DFT results

We ran HSE on LaPtSbO6 in No. 149 and found that its volume is 13.8 Å³/atom.
When ScGa2AlN4 in No. 6 is calculated with PET-OMat-S (machine-learned potential), the volume is 12.2 Å³/atom.
We ran MACE-MPA-0 (machine-learned potential) on DyIrAl2 in No. 63 (remark: not the ground state) and found that its bulk modulus is 95 GPa.
We ran HSE on Al2TaC2 in No. 12 (C2/m order) (remark: doubtful: it includes the strain energy of another functional's geometry) and found that its energy of formation is 0.01 eV/atom.